First-principles data

* PtFe₃Nb₂ (#194): r²SCAN nearest-neighbour spacing d(Fe–Fe) 2.36 angstrom, Fe–Pt nearest-neighbor distance 2.54 angstrom, Nb–Fe nearest-neighbor distance 2.87 angstrom
* C₁₅H₈ClN₂O₃Re (#12): r2SCAN+rVV10 H–C nearest-neighbor distance 1.08 angstrom, C–O nearest-neighbor distance 1.16 angstrom, N–C nearest-neighbor distance 1.33 angstrom, nearest-neighbour spacing d(C–C) 1.36 angstrom, Re–C nearest-neighbor distance 1.89 angstrom, Re–Cl nearest-neighbor distance 2.49 angstrom
* CrTa2O5N (P1): r2SCAN+U Ta–N nearest-neighbor distance 1.90 angstrom, Ta–O nearest-neighbor distance 1.94 angstrom, Cr–O nearest-neighbor distance 1.99 angstrom, Cr–N nearest-neighbor distance 2.00 angstrom
* ScZnCsTe₃ (#63): r2SCAN+rVV10 Zn–Te nearest-neighbor distance 2.62 angstrom, Sc–Te nearest-neighbor distance 2.95 angstrom, Cs–Te nearest-neighbor distance 3.81 angstrom
* Ta2TeS3 (Imm2): r2SCAN+rVV10 Ta–S nearest-neighbor distance 2.42 angstrom, Ta–Te nearest-neighbor distance 2.79 angstrom
* Ni₂Co (#12): r²SCAN nearest-neighbour spacing d(Co–Co) 2.43 angstrom, Co–Ni nearest-neighbor distance 2.43 angstrom, nearest-neighbour spacing d(Ni–Ni) 2.43 angstrom
* Y₈CO₄N₃ (#166): r²SCAN Y–C nearest-neighbor distance 2.41 angstrom, Y–N nearest-neighbor distance 2.41 angstrom, Y–O nearest-neighbor distance 2.46 angstrom
* CaZn2IrO6 (C2/c): r²SCAN Ir–O nearest-neighbor distance 1.90 angstrom, Zn–O nearest-neighbor distance 1.93 angstrom, Ca–O nearest-neighbor distance 2.27 angstrom
* Cr4ZnGeN2 (P-6m2): r²SCAN Cr–N nearest-neighbor distance 2.02 angstrom, Cr–Ge nearest-neighbor distance 2.59 angstrom, Cr–Zn nearest-neighbor distance 2.72 angstrom
* Ba₂O₃H₂ (#12): r²SCAN O–H nearest-neighbor distance 1.00 angstrom, Ba–O nearest-neighbor distance 2.67 angstrom
* C₁₅H₁₈N₂O₃ (#2): r2SCAN+rVV10 H–N nearest-neighbor distance 1.04 angstrom, C–H nearest-neighbor distance 1.08 angstrom, C–O nearest-neighbor distance 1.23 angstrom, O–N nearest-neighbor distance 1.27 angstrom, C–N nearest-neighbor distance 1.32 angstrom, nearest-neighbour spacing d(C–C) 1.38 angstrom
* SnCu₂Ni₅ (#139): r²SCAN Ni–Cu nearest-neighbor distance 2.45 angstrom, nearest-neighbour spacing d(Ni–Ni) 2.58 angstrom, Ni–Sn nearest-neighbor distance 2.58 angstrom
* SnCrAgS₃ (#63): r²SCAN Cr–S nearest-neighbor distance 2.42 angstrom, Ag–S nearest-neighbor distance 2.45 angstrom, Sn–S nearest-neighbor distance 2.57 angstrom
* Rh₂Ni₃Co₃ (#59): r²SCAN nearest-neighbour spacing d(Ni–Ni) 2.42 angstrom, Co–Ni nearest-neighbor distance 2.47 angstrom, Co–Rh nearest-neighbor distance 2.51 angstrom
* In₂ErSmSe₄ (#10): r2SCAN+rVV10 Er–Se nearest-neighbor distance 2.84 angstrom, Sm–Se nearest-neighbor distance 2.91 angstrom, In–Se nearest-neighbor distance 3.22 angstrom
* Mn2CrAl (P4/mmm): r²SCAN Mn–Cr nearest-neighbor distance 2.63 angstrom, Mn–Al nearest-neighbor distance 2.67 angstrom
* Bi₄Zn₂Ca₃ (#12): r2SCAN+rVV10 Zn–Bi nearest-neighbor distance 2.82 angstrom, Ca–Bi nearest-neighbor distance 3.12 angstrom
* C₈H₁₁ClCoN₃O₅P (#12): r2SCAN+rVV10 O–H nearest-neighbor distance 0.97 angstrom, C–H nearest-neighbor distance 1.08 angstrom, C–N nearest-neighbor distance 1.31 angstrom, nearest-neighbour spacing d(C–C) 1.39 angstrom, P–O nearest-neighbor distance 1.52 angstrom, Co–O nearest-neighbor distance 2.08 angstrom
* HoAsO (#44): r²SCAN Ho–O nearest-neighbor distance 2.23 angstrom, nearest-neighbour spacing d(As–As) 2.57 angstrom
* ordered CuGa₁.₅Al₀.₅ (#115): r²SCAN Cu–Al nearest-neighbor distance 2.48 angstrom, Cu–Ga nearest-neighbor distance 2.48 angstrom
* WRb₃F₇ (#127): r2SCAN+U W–F nearest-neighbor distance 1.95 angstrom, Rb–F nearest-neighbor distance 2.76 angstrom
* Cs2PbAs2S6 (P-3m1): r2SCAN+rVV10 As–S nearest-neighbor distance 2.24 angstrom, Pb–S nearest-neighbor distance 2.70 angstrom, Cs–S nearest-neighbor distance 3.64 angstrom
* ReTl₂RbF₈ (#10): r²SCAN Re–F nearest-neighbor distance 1.87 angstrom, Tl–F nearest-neighbor distance 2.43 angstrom, Rb–F nearest-neighbor distance 2.83 angstrom
* Y3Sc2Sn3 (P63/mcm): r²SCAN Y–Sn nearest-neighbor distance 3.06 angstrom, Sc–Sn nearest-neighbor distance 3.11 angstrom